Simulation summary

1. Hf₂TeSeH₂I₂ (Pm): GW (G0W0@PBEsol) calculated electronic band gap 2.25 eV
2. Ba₃NF₃ (P2₁/m): HISS calculated electronic band gap 2.62 eV
3. GeSi₅ (P2₁/m): DFT-LDA calculated electronic band gap 0.45 eV
4. CuPd₂Hf (Pmmn), (100)-oriented surface, 6.8 Å thin film: HSE06 hybrid DFT calculated electronic band gap 0.00 eV
5. NbSrO₃ (Pnma), (100)-oriented surface, 8.5 Å thin film: HSE06 hybrid DFT calculated electronic band gap 0.00 eV
6. WSnPtS₆ (C2): r²SCAN+rVV10 calculated electronic band gap 0.39 eV
7. Ni2CuIn2 (P3m1), (11-20) surface, 4.2 Å film: DFT (PBEsol) calculated electronic band gap 0.00 eV
8. PtIr₂, (010) thin film, thickness of about 12 Å, with substitution of the outermost Ir by Cu: HSEsol calculated electronic band gap 0.00 eV